Simulation summary

amorphous Si3N4 with 4.3 NH2 and 4.3 NH per nm², reaction [C2H3O2]* + MoCl5 → Cl* + [C2H3O2]MoCl4 at a full inhibitor layer of acetic acid (bound by AcOH + NH2* → C2H3O2* + NH3; 4.3 per nm²), 1.16 nm² cell, gas at 10 Pa / transition-state theory on HSE06-D3(BJ)//r2SCAN+rVV10 (remark: not checked against measurements; an unconfirmed saddle; its edge-sharing tetrahedra may be unusually reactive; one patch of a glass that a learned potential made; the slab has a lower form; with estimated vibrations) / log10 of the rate constant of the reaction from the adsorbed state in s⁻¹ (400 °C): -3.4
a-Al2O3 slab with 7.2 surface OH per nm², reaction O-H* + MoOCl4 → O-MoOCl3* + HCl at a full inhibitor layer of ethanol (bound by EtOH + OH* → C2H5O* + H2O; 5.4 per nm²), 1.11 nm² cell, gas at 10 Pa / transition-state theory on HSE06-D3(BJ)//r2SCAN+rVV10 (remark: not checked against measurements; an unconfirmed saddle; one patch of a glass that a learned potential made; the slab has a lower form; with estimated vibrations) / log10 of the rate constant of the reaction from the adsorbed state in s⁻¹ (400 °C): 10.1
a-SiO2 slab with 4.1 surface OH per nm², reaction Mo(CO)6 → Mo(CO)5* + CO at a full inhibitor layer of butyltrihydroxysilane (bound by Si(nBu)(OH)3 + H* → SiC4H11O2* + H2O; 2.8 per nm²), 1.45 nm² cell, gas at 10 Pa / transition-state theory on HSE06-D3(BJ)//r2SCAN+rVV10 (remark: not checked against measurements; from a constrained structure, not a true saddle; one patch of a glass that a learned potential made; the slab has a lower form; with estimated vibrations) / log10 of the rate constant of the reaction from the adsorbed state in s⁻¹ (250 °C): -6.0
W (110), bare, reaction MoOCl4 → MoOCl3* + Cl* at a full inhibitor layer of ethanol (bound by EtOH → C2H5O* + ½ H2; 6.7 per nm²), 1.48 nm² cell, gas at 10 Pa / transition-state theory on optB88-vdW//r2SCAN+rVV10 (remark: not checked against measurements; each molecule is taken to wait as the bound ion; from a constrained structure, not a true saddle; the adsorbed precursor is ionized, so this holds only at about one per cell; the top may be a constrained point on the way into the layer; with estimated vibrations) / log10 of the rate constant of the reaction from the adsorbed state in s⁻¹ (400 °C): -3.3
a-HfO2 slab with 6.7 surface OH per nm², reaction iPrOH → OiPr* + H* (by O-H scission; iPrOH = isopropanol), 1.19 nm² cell, gas at 10 Pa / transition-state theory on ωB97M-V//r2SCAN+rVV10 (remark: r2SCAN+rVV10 missed its lab check on sticking probabilities; one patch of a glass that a learned potential made; with estimated vibrations) / log10 of the rate constant of the reaction from the adsorbed state in s⁻¹ (250 °C): 7.0
bare Ru(0001), reaction [C6H5N]H* + Ru(EtCp)(dmpd) → [C6H5N]Ru(EtCp)* + Hdmpd (Ru(EtCp)(dmpd) = (2,4-dimethylpentadienyl)(ethylcyclopentadienyl)ruthenium) at a full inhibitor layer of aniline (bound by aniline → C6H6N* + ½ H2; 1.9 per nm²), 1.57 nm² cell, gas at 10 Pa / transition-state theory on rev-vdW-DF2//r2SCAN+rVV10 (remark: not checked against measurements; with estimated vibrations) / log10 of the rate constant of the reaction from the adsorbed state in s⁻¹ (250 °C): -3.6